DFT results

BiCaGa2 (space group P4/mmm)
functional: r2SCAN
mean Bader effective charge QB of Ca: 1.34 e
mean Bader effective charge QB of Ga: -0.30 e
mean Bader effective charge QB of Bi: -0.73 e

RhSi2 (space group Cmce)
functional: r2SCAN
mean Bader effective charge QB of Rh: -1.28 e
mean Bader effective charge QB of Si: 0.64 e

AuRhSr2 (space group Amm2)
functional: r2SCAN
mean Bader effective charge QB of Sr: 1.30 e
mean Bader effective charge QB of Rh: -1.34 e
mean Bader effective charge QB of Au: -1.27 e

C2H2Cs2N10 (space group P2_12_12_1)
functional: r2SCAN+rVV10
mean Bader effective charge QB of Cs: 0.89 e
mean Bader effective charge QB of C: 1.48 e
mean Bader effective charge QB of N: -0.57 e
mean Bader effective charge QB of H: 0.46 e

HoMoO6Sr2 (space group P2_1/c)
functional: r2SCAN+U
mean Bader effective charge QB of Sr: 1.62 e
mean Bader effective charge QB of Ho: 2.15 e
mean Bader effective charge QB of Mo: 2.67 e
mean Bader effective charge QB of O: -1.34 e

YMg2Au (space group Cmcm)
functional: r2SCAN
mean Bader effective charge QB of Y: 1.49 e
mean Bader effective charge QB of Au: -3.46 e

AgF4Pd (space group P2_1/c)
functional: r2SCAN
mean Bader effective charge QB of Ag: 0.92 e
mean Bader effective charge QB of Pd: 1.57 e
mean Bader effective charge QB of F: -0.62 e

EuTe4U (space group Imm2)
functional: r2SCAN+rVV10
mean Bader effective charge QB of Eu: 1.46 e
mean Bader effective charge QB of U: 1.73 e
mean Bader effective charge QB of Te: -0.80 e

PuSn2 (space group I4_1/amd)
functional: r2SCAN
mean Bader effective charge QB of Pu: 1.07 e
mean Bader effective charge QB of Sn: -0.54 e

P7Ru12Sc2 (space group P-6)
functional: r2SCAN
mean Bader effective charge QB of Sc: 1.67 e
mean Bader effective charge QB of Ru: -0.08 e
mean Bader effective charge QB of P: -0.33 e

Ba3O9Sc2Ta (space group P-3m1)
functional: r2SCAN
mean Bader effective charge QB of Ba: 1.58 e
mean Bader effective charge QB of Sc: 2.09 e
mean Bader effective charge QB of Ta: 2.98 e
mean Bader effective charge QB of O: -1.32 e

Ag8Al4Ga (space group Amm2)
functional: r2SCAN
mean Bader effective charge QB of Ag: -0.48 e
mean Bader effective charge QB of Ga: -0.03 e
mean Bader effective charge QB of Al: 0.96 e

Au2Cu6Zn3 (space group P-1)
functional: r2SCAN
mean Bader effective charge QB of Cu: 0.06 e
mean Bader effective charge QB of Au: -0.55 e
mean Bader effective charge QB of Zn: 0.25 e

Au4ScY (space group P4/mmm)
functional: r2SCAN
mean Bader effective charge QB of Y: 1.79 e
mean Bader effective charge QB of Sc: 1.71 e
mean Bader effective charge QB of Au: -0.88 e

Ho(C2O4)F·4H2O (space group C2/c)
functional: r2SCAN+rVV10
mean Bader effective charge QB of Ho: 2.34 e
mean Bader effective charge QB of H: 0.63 e
mean Bader effective charge QB of C: 1.76 e
mean Bader effective charge QB of O: -1.26 e
mean Bader effective charge QB of F: -0.79 e

I8Li6Pb (space group Fm-3m)
functional: r2SCAN+rVV10
mean Bader effective charge QB of Li: 0.91 e
mean Bader effective charge QB of Pb: 0.96 e
mean Bader effective charge QB of I: -0.81 e

Ni3Y2 (space group Cmce)
functional: r2SCAN
mean Bader effective charge QB of Y: 1.50 e
mean Bader effective charge QB of Ni: -1.00 e

F10Ra4Rb (space group I4/mmm)
functional: r2SCAN
mean Bader effective charge QB of Rb: 0.91 e
mean Bader effective charge QB of Ra: 1.77 e
mean Bader effective charge QB of F: -0.80 e

CrIr2Ru6 (space group C2/m)
functional: r2SCAN
mean Bader effective charge QB of Cr: 0.91 e
mean Bader effective charge QB of Ru: 0.02 e
mean Bader effective charge QB of Ir: -0.52 e

Al3Ba2In4Zn (space group P-4m2)
functional: r2SCAN
mean Bader effective charge QB of Ba: 1.21 e
mean Bader effective charge QB of Zn: -0.21 e
mean Bader effective charge QB of In: -0.78 e
mean Bader effective charge QB of Al: 0.30 e

CaGe2Ir3 (space group P6/mmm)
functional: r2SCAN
mean Bader effective charge QB of Ca: 1.48 e
mean Bader effective charge QB of Ir: -0.78 e
mean Bader effective charge QB of Ge: 0.43 e

Fe5Co (space group P-3m1)
functional: r2SCAN
mean Bader effective charge QB of Fe: 0.05 e
mean Bader effective charge QB of Co: -0.27 e

InMg2Rh3 (space group P4/mmm)
functional: r2SCAN
mean Bader effective charge QB of Mg: 1.59 e
mean Bader effective charge QB of Rh: -1.27 e
mean Bader effective charge QB of In: 0.64 e

OSn (space group Pca2_1)
functional: r2SCAN+rVV10
mean Bader effective charge QB of Sn: 1.33 e
mean Bader effective charge QB of O: -1.33 e